DFT results

| Compound | Symmetry | System | Functional | Remark | Result |
|---|---|---|---|---|---|
| β-Y2Si2O7 | - | tungsten-on-yttrium substitution (W_Y), substitution level 1/6 | DFT (r2SCAN) | - | net spin magnetisation per cell 3 μB; maximum local spin moment 1.743 μB |
| RbKMg2Bi2 | P4mm | neutral Mg vacancy, 24-atom cell | DFT (r2SCAN) | doubtful: the moment doesn't fit the electron count, so bands are partly filled on this k-mesh | net spin magnetisation per cell 1.111 μB; maximum local spin moment 0.171 μB |
| Ba2TlNbO6 | R-3 | sodium-on-barium substitution (Na_Ba), substitution level 1/8 | DFT (PBEsol) | - | net spin magnetisation per cell 0.997 μB; maximum local spin moment 0.079 μB |
| ramsdellite-type TiO2 | - | gold-on-titanium substitution (Au_Ti), substitution level 1/8 | PBEsol+U | - | net spin magnetisation per cell 1 μB; maximum local spin moment 0.344 μB |
| LaCoSb2 | P4/nmm | neutral lanthanum antisite on the cobalt site (La_Co), 32-atom supercell | DFT (PBEsol) | doubtful | net spin magnetisation per cell 4.296 μB |
| YScCu2O2Se2 | P4mm | neutral copper antisite on the selenium site (Cu_Se) (site 2 of 2), 32-atom supercell | DFT-LDA | doubtful: the moment doesn't fit the electron count, so bands are partly filled on this k-mesh | net spin magnetisation per cell 0.535 μB; maximum local spin moment 0.043 μB |
| Mg3Y2Si3N8 | Pm | aluminum-on-silicon substitution (Al_Si) (site 2 of 2), substitution level 1/6 | vdW-DF2 | - | net spin magnetisation per cell 1 μB; maximum local spin moment 0.213 μB |
| K2AuBi | Cmcm | silicon-on-bismuth substitution (Si_Bi), substitution level 1/8 | mTASK | - | net spin magnetisation per cell 1 μB; maximum local spin moment 0.201 μB |
| Cs2La2SSe3 | P3m1 | As substituting for Se (site 2 of 3), 8.33% As | DFT (PBEsol) | - | net spin magnetisation per cell 1 μB; maximum local spin moment 0.497 μB |
| NiAs-type BaO | P63/mmc | Gd substituting for Ba, 1 in 18 | hybrid DFT (HSE06) | doubtful | net spin magnetisation per cell 7.25 μB; maximum local spin moment 6.964 μB |
| LiCNS | Pnma | neutral lithium-site vacancy (V_Li), 32-atom supercell | DFT (r2SCAN) | doubtful: the moment doesn't fit the electron count, so bands are partly filled on this k-mesh | net spin magnetisation per cell 0.513 μB; maximum local spin moment 0.079 μB |
| BeCd3Te4 | I-42m | gallium-on-cadmium substitution (Ga_Cd) (site 1 of 2), substitution level 1/15 | DFT (PBEsol) | doubtful | net spin magnetisation per cell 0.249 μB; maximum local spin moment 0.055 μB |